DFT results

Calculations on Cd2Hg2ZnSe5 (Cm) (+0.75% biaxial strain in the (001) plane) with HSE06 hybrid DFT yield a calculated minimum vertical band gap of 0.838 eV, a strain energy E<sub>s</sub> of 0.628 meV/atom and a mean in-plane normal stress in the tension-positive convention of 0.479 GPa.
With r2SCAN meta-GGA, we obtain for zinc silicon nitride (ZnSiN<sub>2</sub>) (I-42d, no. 122) (+3% equibiaxial strain in (110), other strain components zero) a calculated minimum vertical band gap of 3.495 eV.
With PBEsol+D3, we obtain for monoclinic BaBiO3 (C2/m) (remark: doubtful: the gap is so narrow that the bands may be crossed or inverted) a calculated minimum vertical band gap of 1.079 eV.
With CAM-B3LYP, we obtain for the silver thallium sulfide AgTlS<sub>2</sub> (P-4m2, no. 115) a calculated minimum vertical band gap of 2.976 eV.
Calculations on ordered Mg<sub>0.25</sub>Hg<sub>0.25</sub>Zn<sub>0.5</sub>Se (P-4m2, no. 115) (-4.5% equibiaxial strain in (001), other strain components zero) with DFT (PBEsol) yield a calculated minimum vertical band gap of 0.878 eV.
Calculations on Mg<sub>2</sub>Zn<sub>4</sub>S<sub>3</sub>Te<sub>3</sub> (P3m1, no. 156) with PBEsol+D3 yield a calculated minimum vertical band gap of 0.381 eV.
Calculations on AgH4MoNO4 (I-4) with HSE06+D3 yield a calculated minimum vertical band gap of 4.922 eV.
Calculations on the cesium yttrium sulfide CsYS<sub>2</sub> (R3m, no. 160) with DD-RSH-CAM yield a calculated minimum vertical band gap of 4.376 eV.
Calculations on CsRbNa2Ti2O6 (Amm2) (+3.6% uniaxial strain along [100], other dimensions held) with PBE0-1/3 yield a calculated minimum vertical band gap of 6.906 eV.
With EV93, we obtain for hexagonal Na3Sb (P63/mmc) (at 4 GPa) a calculated minimum vertical band gap of 1.208 eV. Measurements on Na3Sb (α, P63/mmc) at ambient pressure find a band gap of 1.1 eV.
With HSE06 hybrid DFT, we obtain for ordered NaBa<sub>0.5</sub>Sr<sub>0.5</sub>As (P-4m2, no. 115) a calculated minimum vertical band gap of 1.745 eV and a harmonic mean of the directional hole effective masses of 1.095 m_0.
Calculations on ScInAl2N4 (P-4m2) with DFT-LDA yield a calculated minimum vertical band gap of 2.095 eV.
Calculations on BaSiP<sub>2</sub>O<sub>8</sub> (C2/m, no. 12) (ε_[010] = -2%, uniaxial) with HSE06 hybrid DFT yield a calculated minimum vertical band gap of 7.373 eV.
Calculations on the cesium beryllium phosphide CsBe<sub>4</sub>P<sub>3</sub> (P4/mmm, no. 123) with DFT-LDA yield a calculated minimum vertical band gap of 0.832 eV.
Calculations on ordered Sc<sub>0.25</sub>Al<sub>0.75</sub>N (R3m, no. 160) ((0001) plane strained biaxially by -0.75%) with HSEsol yield a calculated minimum vertical band gap of 4.401 eV.
With DD-r²SCANH, we obtain for BaGeAs<sub>2</sub>O<sub>8</sub> (C2/m, no. 12) (+1% equibiaxial strain in (001), other strain components zero) a calculated minimum vertical band gap of 7.082 eV.
Calculations on ordered Sc<sub>0.6</sub>In<sub>0.4</sub>N (C2/m, no. 12) with DFT (PBEsol) yield a calculated minimum vertical band gap of 1.466 eV.
With DFT (PBEsol), we obtain for TaPO<sub>5</sub> (P4/nmm, no. 129) (external pressure of 20 GPa) a calculated minimum vertical band gap of 4.335 eV.
Calculations on chalcopyrite zinc tin nitride ((001) plane strained biaxially by +0.5%) with M06-SX yield a calculated minimum vertical band gap of 1.602 eV, a strain energy E<sub>s</sub> of 0.046 meV/atom and a mean in-plane normal stress in the tension-positive convention of 0.914 GPa.
Calculations on V2MoO8 (Cmm2) (+2% uniaxial strain along [100]) with DFT (PBEsol) yield a calculated minimum vertical band gap of 1.211 eV.
Calculations on the lanthanum copper sulfide LaCuS<sub>2</sub> (Pmma, no. 51) with HSE06 hybrid DFT yield a calculated minimum vertical band gap of 1.374 eV.
With HISS+SOC, we obtain for KTlSeS (Ima2) a calculated minimum vertical band gap of 2.382 eV.
With HSE06 hybrid DFT, we obtain for the platinum cadmium oxide Pt<sub>3</sub>CdO<sub>6</sub> (Cmmm, no. 65) (using the Pt<sub>3</sub>ZnO<sub>6</sub> cell parameters) a calculated minimum vertical band gap of 1.347 eV.
Calculations on the beryllium zinc selenide BeZn<sub>2</sub>Se<sub>3</sub> (Imm2, no. 44) with BLYP+U yield a calculated minimum vertical band gap of 1.668 eV.
With r²SCANh, we obtain for In<sub>2</sub>Ga<sub>5</sub>As<sub>6</sub>Sb (R3m, no. 160) a calculated minimum vertical band gap of 0.480 eV.
With HISS, we obtain for the strontium calcium thallium arsenide SrCa<sub>2</sub>Tl<sub>2</sub>As<sub>4</sub> (C2/m, no. 12) (using the SrCa<sub>2</sub>In<sub>2</sub>As<sub>4</sub> cell parameters) a calculated minimum vertical band gap of 0.930 eV.
With TASK, we obtain for Li2BiSbSe4 (P2/m) (on the lattice of Li2BiSbS4) a calculated minimum vertical band gap of 1.454 eV.
Calculations on the cesium gold fluoride Cs<sub>2</sub>AuF (R-3m, no. 166) with HSE06 hybrid DFT yield a calculated minimum vertical band gap of 3.339 eV, a harmonic mean of the directional hole effective masses of 2.189 m_0, an arithmetic mean of the Voigt and Reuss shear moduli of 5.31 GPa, a Young's modulus (Voigt–Reuss–Hill average) of 14.01 GPa, a c<sub>11</sub> of 16.95 GPa and a c<sub>12</sub> of 10.15 GPa.
Calculations on AgInCl3Br (P1, No. 1) with GW (G₀W₀@HSE06) yield a calculated minimum vertical band gap of 5.201 eV.
With HSE06 hybrid DFT, we obtain for Sr<sub>3</sub>S<sub>2</sub>Se (P-3m1, no. 164) a calculated minimum vertical band gap of 3.767 eV and a harmonic mean of the directional hole effective masses of 0.553 m_0.
With HSE06+D3(BJ), we obtain for germanium disulfide (GeS<sub>2</sub>) (P2<sub>1</sub>/c, no. 14) (using the SiS<sub>2</sub> cell parameters) a calculated minimum vertical band gap of 3.278 eV.
Calculations on ordered CdSn<sub>0.5</sub>Ge<sub>0.5</sub>P<sub>2</sub> (I-4, no. 82) ((100) plane strained biaxially by +1.2%) with revTPSS yield a calculated minimum vertical band gap of 0.715 eV.